First-principles data

Cd4SeTe3 (R3m) by DFT (PBEsol) → volume 32.7 Å³/atom
Nb<sub>2</sub>Pd (I4/mcm) by DFT (PBEsol) → volume 17.0 Å³/atom
LaAg2Pb2 (I4/mmm) by DFT (PBEsol) → volume 25.6 Å³/atom
Rb2K2AgAuP2 (C2), 1 + 1 superlattice by hybrid DFT (HSE06) → volume 30.2 Å³/atom
Ca2Mn2SbAsH2 (P21/m), 2 + 2 superlattice by DFT (PBEsol) (remark: not the ground state) → density of states within about 0.4 eV of the Fermi level 0.418 states/eV per atom, spin polarisation near the Fermi level -22.95 %, largest spin moment on one atom 1.979 μB
AlInB4 (Pmma), 2 + 2 superlattice by hybrid DFT (HSE06) → density of states within about 0.4 eV of the Fermi level 0.140 states/eV per atom
C<sub>4</sub>HfNbSi<sub>2</sub> (Pm), 1 + 1 superlattice by DFT (r2SCAN) → volume 12.2 Å³/atom
Ca<sub>3</sub>MgN (Pm-3m) by PET-MAD-S 1.6 (machine-learned potential) → formation energy -0.49 eV/atom